First-principles data

| crystal | symmetry | case | functional | remark | density of states within about 0.2 eV of the Fermi level [states/eV per atom] |
|---|---|---|---|---|---|
| Ta3NbC4 | Pm-3m | - | r2SCAN | doubtful | 0.325 |
| L11 NiCu | - | biaxial ε∥ = -2.4%, (0001) plane | r2SCAN | doubtful | 0.741 |